| crystal | space group | case | method | remark | calculated band gap [eV] | experimental value |
|---|---|---|---|---|---|---|
| Mg5Zr3Ta | Imm2 | - | DFT (PBEsol) | - | 0.00 | - |
| In4AlP3As2 | I-4m2 | - | SG4 | - | 0.64 | - |
| Cs3RbK2Sb2 | P3m1 | (11-20) surface, 15.4 Å film | DFT (r2SCAN) | - | 0.36 | - |
| Ba₂TiS₃Se (010) | Immm | 4.9 Å thick film | DFT (r2SCAN) | - | 1.48 | - |
| HgGa₄P₄Se | R3m | - | TM | - | 1.00 | - |
| Ti₂Sn | P6₃/mmc | - | r2SCAN-L | - | 0.00 | - |
| AsP₃ | R3 | - | DFT (PBEsol) | - | 0.66 | - |
| Zr₂AuAg (110) | P4/mmm | 6.5 Å thick film | DFT (r2SCAN) | - | 0.00 | - |
| PtS2Cl2 | C2/m | sheet, 3 layers | GW (G₀W₀@r2SCAN) | - | 1.85 | - |
| BaMgAsF | P4/nmm | - | hybrid DFT (HSE06) | - | 2.19 | - |
| FeTeO₃F (001) | P2₁/c | 6.2 Å thick film | HSE12s | not the ground state | 3.48 | - |
| gallium monoxide (GaO) | Imm2 | (110)-oriented surface, 8.6 Å thick film | HSEsol | - | 0.00 | - |
| Mg₂Ir₂Li₃Zn | C222 | - | DFT-LDA | - | 0.00 | - |
| Cd2OSe | I-42d | (110) surface, 3.9 Å film | HISS | - | 3.37 | - |
| ScHfCu | I4mm | (110) surface, 6.7 Å film | r2SCAN+SOC | - | 0.00 | - |
| Zr₂WVC₄ | - | slab cut parallel to the (11-20) plane, approx. thickness 8 Å, Ta instead of the outermost Zr | optB88-vdW | - | 0.00 | - |
| TiHf₂PtSe₈ | P2/m | - | rev-vdW-DF2 | - | 0.00 | - |
| Sc₃PtGa₅ (10-10) | P-62m | 5.7 Å thick film | hybrid DFT (HSE06) | - | 0.00 | - |
| Ga₂AlAsSe₃ (010) | Cm | 3.9 Å thick film | HSE12 | - | 3.75 | - |
| gadolinium monosilicide (GdSi) | - | slab cut parallel to the (010) plane, approx. thickness 8 Å, Ti instead of the outermost Gd | HISS | - | 0.00 | - |
| W4ZrTiMo2S16 | Amm2 | - | hybrid DFT (HSE06) | - | 0.00 | - |
| Ti3ZrO8 | I-42m | - | DFT (r2SCAN) | - | 2.95 | - |
| Ru₄RhPt₃ (110) | P4mm | 9.5 Å thick film | hybrid DFT (HSE06) | - | 0.00 | - |
| InAs | P42/mnm | (001) surface, 8.6 Å film | HSEsol | - | 1.29 | bulk InAs (cubic, F-43m): band gap 0.36 eV (300 K) |